DFT results

We ran LAK on r2SCAN geometries on an In atom (bonded to 5 O; 3.19 Å from the defect) at interstitial H (charge -1; as H on metal; nearest metals Zn at 1.7 Å, In at 1.8 Å, Ga at 2.9 Å, Zn at 3.0 Å and In at 3.2 Å) in InGaZnO₄ in the amorphous state (remark: such values missed their lab check, which had only other elements; a learned potential made the glass; usually not the lowest form at this charge; includes a lasting rearrangement of the glass) and found that its quadrupole coupling C_Q of ¹¹⁵In is -228 MHz.